r²SCAN predicts that Au5Zn4Ge(1 1 0) surface (P4/mmm) (film 4.5 angstroms in thickness) has a work function Φ of 4.6 eV.

HSE gives Ir4Ni(1 0 0) surface (I4/m) (film 14.9 angstroms in thickness) a work function Φ of 5.0 eV.

r²SCAN gives Y3Ir2NiAl3(10-10) surface (P-62m) (film 6.0 angstroms in thickness) a work function Φ of 3.1 eV.

MS0 gives a (001)-oriented film of Sr3Rh4Zn2 (thickness: approx. 8 Å, indexing: ordered cell, substitution: Ir for outermost Rh) (remark: doubtful) a work function Φ of 2.9 eV.

HSE predicts that Ni4Zn(1 1 0) surface (I4/m) (film 11.8 angstroms in thickness) (remark: doubtful) has a work function Φ of 4.1 eV.

r2SCAN+D3(BJ)-ATM predicts that dihafnium nitride(0 0 1) surface (Pnnm) (film 9.6 angstroms in thickness) has a work function Φ of 3.3 eV.

HSE gives Au4Ag3(1 1 0) surface (Immm) (film 11.7 angstroms in thickness) a work function Φ of 4.8 eV.

HSE gives the (110) surface of Ag3Cu7 (P4mm) (3.9 Å film) a work function Φ of 4.5 eV.

r2SCAN+D3(BJ) gives Ca2AgCu2(0 1 0) surface (C2/c) (film 11.1 angstroms in thickness) a work function Φ of 3.1 eV.

HSE gives Ag13In2(1 1 0) surface (P-1) (film 7.8 angstroms in thickness) a work function Φ of 4.1 eV.

HSE gives CaGa4(1 0 0) surface (I4/mmm) (film 10.8 angstroms in thickness) a work function Φ of 3.9 eV.

r²SCAN predicts that Ti2RuNi2Al5(1 0 1) surface (P4/mmm) (film 11.4 angstroms in thickness) has a work function Φ of 3.9 eV.

r²SCAN predicts that PtPd4Cu4(0 0 1) surface (I4/mmm) (film 7.4 angstroms in thickness) has a work function Φ of 4.9 eV.

GGA-PBEsol predicts that the (110) surface of Ti3FeRh2 (P4/mmm) (4.1 Å film) has a work function Φ of 4.3 eV.

r2SCAN+SOC predicts that the (10-10) surface of Mg3Y3Ir2Au (P-62m) (12.7 Å film) has a work function Φ of 2.9 eV.

AM05 gives Sr2Ru3O8(1 1 0) surface (C2/m) (film 5.4 angstroms in thickness) (remark: doubtful) a work function Φ of 3.2 eV.